At the DFT (PBEsol) level, rhombohedral YCuSTe in R-3m shows a formation energy from the elements of -1.14 eV/atom. At the PBEsol+DMFT level, orthorhombic Ta4VNi in Amm2 shows a max. long-lived d moment (PM state) of 0.366 Bohr magnetons, a maximum equal-time d-shell moment of 1.853 Bohr magnetons and a quasi-particle mass in units of the bare band mass of 1.159. According to PET-MAD-S 1.6 (machine-learned potential), tetragonal Ti4TaRu3Al2 in P4mm (remark: doubtful: it relaxed to a cell whose proportions differ from the given one's by over 8%) has a mean atomic volume of 15.2 Å³/atom. According to DFT (r2SCAN), IrRh3 in Pm-3m has a lattice parameter along the a axis of 3.810 angstrom, a density of 15.04 g/cc, an avg. NN distance r_NN of 2.694 angstrom and a minimum interatomic distance of 2.694 angstrom. At the PET-OMat-S (machine-learned potential) level, Zn substituting for Hg in stannite Cu2HgSiTe4 in I-42m (1 in 5) shows a substitutional energy of -0.51 eV. At the hybrid DFT (HSE06) level, hexagonal CaMg6Cu6 in P6/mmm shows a DOS within ~0.4 eV of E_F of 0.340 states/eV per atom. At the hybrid DFT (HSE06) level, the (101) surface plane of tetragonal MnAl (manganese aluminum) in P4/mmm (12.8 Å thick layer) shows a computed band gap of 0.00 eV. According to hybrid DFT (HSE06), a tetragonal YbNi2Si2(100) slab in I4/mmm (7.8 Å thick layer) (remark: doubtful: it includes the strain energy of another functional's geometry) has a surface energy per unit area of 1.45 J/m2. According to vdW-DF-cx, orthorhombic SrMgAg in Pnma has a mean atomic volume of 27.1 Å³/atom. According to HISS, Al-site Cd (site 2 of 2) in tetragonal Ti12NiAl3 in P4/mmm (1-in-6 replacement) has a DOS within ~0.4 eV of E_F of 0.783 states/eV per atom. At the DFT (r2SCAN) level, the (100) surface of Y2RhNiAl in Imm2 (6.2 Å film) shows a surface energy per unit area of 1.46 J/m2. At the DFT (PBEsol) level, a neutral Al vacancy (next to 6 Al, 3 Ga and 3 Zn) in Zn2Ga2Al3 in P-1 (28-atom cell) shows a DOS within ~0.4 eV of E_F of 0.377 states/eV per atom.